Computed values

At the PBEsol0 level, zinc-blende InSb (F-43m) (at 6 GPa) shows a computed smallest direct gap of 1.484 eV. In experiments on InSb (sphalerite, F-43m) at ambient pressure, the band gap is 0.17 eV (300 K, direct). At the PBEsol level, tetragonal Zn₂TeS (No. 115) shows a density of 5.162 g/cm³, a mean distance to the nearest neighbour of 2.428 Å, a mean distance from Te to its 4 nearest neighbours of 2.584 Å and a mean distance from S to its 4 nearest neighbours of 2.376 Å. According to PET-OMAD-S (machine-learned potential), tetragonal InGa₂AlP₄ (No. 111) has a volume of 21.4 Å³/atom. According to GW (G0W0@PBE), alpha-gallium(III) nitride (-3% uniaxial deformation along [0001], cell otherwise fixed) has a computed band gap of 3.31 eV. When unstrained GaN (P63mc) is measured, the band gap is 3.36 eV (300 K, direct).